## cubic TlAlF6 (Fm-3m, no. 225)
r²SCAN results
net moment: 0.00 μB/atom

## trigonal NaYMg2Cd4Te8 (P-3m1, no. 164)
r²SCAN+rVV10 results
net moment: 0.00 μB/atom

## rhombohedral CsKAs (R-3m, no. 166)
r²SCAN results
net moment: 0.00 μB/atom

## orthorhombic BaGaO3 (Cmcm, no. 63)
r²SCAN results
net moment: 0.00 μB/atom

## rhombohedral LaBi3Ge3Se9S3 (R3c, no. 161)
r²SCAN results
net moment: 0.00 μB/atom

## trigonal MnFeS2 (P-3m1, no. 164)
r²SCAN results
remark: the magnetic order is undecided
net moment: 0.25 μB/atom

## orthorhombic ScTe3 (Cmcm, no. 63)
GGA-PBEsol results
net moment: 0.00 μB/atom

## SrThOs4Si4 (P4/mmm)
r²SCAN results
net moment: 0.00 μB/atom

## cubic CoNiBe6 (Fm-3m, no. 225)
r²SCAN results
net moment: 0.10 μB/atom

## trigonal Rb2PbF6 (P-3m1, no. 164)
r²SCAN0 results
net moment: 0.00 μB/atom

## Sc2GeSe4 (R-3m)
r²SCAN+rVV10 results
net moment: 0.00 μB/atom

## tetragonal Re2CoGaGe4 (P-4n2, no. 118)
r²SCAN results
net moment: 0.00 μB/atom

## cubic KSrTiTaO6 (F-43m, no. 216)
r²SCAN results
net moment: 0.00 μB/atom

## trigonal Y4O5S (P-3m1, no. 164)
HSE results
net moment: 0.00 μB/atom

## LaZn2NbN4 (I-42m)
r²SCAN results
net moment: 0.00 μB/atom

## trigonal YTiTaO6 (P3, no. 143)
r²SCANh results
net moment: 0.00 μB/atom